1. ordered K0.5Na0.5PbBr3 [R3, #146], neutral Na-on-Pb antisite defect (site 1 of 2), calculated in a cell of 30 atoms: DFT (LDA) (remark: doubtful: the moment doesn't fit the electron count, so bands are partly filled on this k-mesh) total spin magnetic moment of the cell 0.505 μ_B, maximum site-projected spin moment 0.046 μ_B
2. Nb6FeSn2 [P31m, #157], substitutional Sb impurity at the Sn site, 1 out of 6: HISS density of states N(E) averaged over approximately EF ± 0.4 eV 0.426 states/eV per atom